Crystal & Space group & observed & Theory & Result \\
\hline
Ge1 Rh1 Ta1 & Pnma, no. 62 & - & r²SCAN & density 12.95 g/cm³; energy above competing phases 27 meV/atom; cohesive energy 6.35 eV/atom; states at Fermi level 0.17 per eV per atom \\
CsSbSe2 & P21/c & density = 4.92 g/cm³ (direct density measurement) & r²SCAN & density 4.64 g/cm³; energy above competing phases -18 meV/atom; cohesive energy 2.92 eV/atom \\
Co7 Fe3 & C2/m, no. 12 & - & r²SCAN & density 8.57 g/cm³; energy above competing phases 17 meV/atom; cohesive energy 4.82 eV/atom; states at Fermi level 0.71 per eV per atom \\
Nb1 Te4 Zr4 & I4/m, no. 87 & - & r²SCAN & density 7.17 g/cm³; energy above competing phases -1 meV/atom; cohesive energy 5.17 eV/atom; states at Fermi level 0.46 per eV per atom \\
ZrCoGe2 & P4/nmm & - & r²SCAN & density 7.59 g/cm³; energy above competing phases 23 meV/atom; cohesive energy 5.05 eV/atom; states at Fermi level 0.43 per eV per atom \\
Ge1 Mg1 P2 & I$\bar{4}$2d, no. 122 & Ge1 Mg1 P2 (sphalerite, F-43m): density = 2.92 g/cm³ (298 K, X-ray) & r²SCAN & density 2.99 g/cm³; energy above competing phases 5 meV/atom; cohesive energy 3.50 eV/atom \\
perovskite KMgF$_3$ & Pm$\bar{3}$m, no. 221 & density = 3.15 g/cm³ (perovskite) & r²SCAN & density 3.17 g/cm³; energy above competing phases -24 meV/atom; cohesive energy 4.62 eV/atom \\
Ge1 Ta1 & P2$_1$3, no. 198 & - & r²SCAN & density 12.63 g/cm³; energy above competing phases 18 meV/atom; cohesive energy 6.23 eV/atom; states at Fermi level 0.31 per eV per atom \\
Bi2 O6 W1 & C2/m, no. 12 & Bi2 O6 W1 (Pca21): density = 9.5 g/cm³ & r²SCAN & density 9.30 g/cm³; energy above competing phases 20 meV/atom; cohesive energy 5.09 eV/atom \\
CoRuO4 & Cmmm & - & r²SCAN & density 6.55 g/cm³; energy above competing phases -10 meV/atom; cohesive energy 4.92 eV/atom; states at Fermi level 0.17 per eV per atom \\
spinel MnRh$_2$O$_4$ & - & - & r2SCAN+U & density 6.70 g/cm³; energy above competing phases -15 meV/atom \\
Co1 Pt4 & I4/mmm, no. 139 & - & r²SCAN & density 19.18 g/cm³; energy above competing phases 31 meV/atom; cohesive energy 5.57 eV/atom; states at Fermi level 1.04 per eV per atom \\